Simulation summary

dissociation of adsorbed AlH(CH3)2 into adsorbed AlH(CH3) and CH3 on the Al/Ir-terminated IrAl(110) surface already bearing 7.8 CH3 per nm², slab area 1.02 × 10⁻¹⁴ cm² per cell by optB88-vdW//rev-vdW-DF2 (remark: this method puts whole depositions too far uphill; an adsorbed state may be short-lived; the surface itself rearranges; the layer rearranges into a higher form than its reference, and a lower one may exist) -> reaction energy for separately adsorbed reactants and products 0.60 eV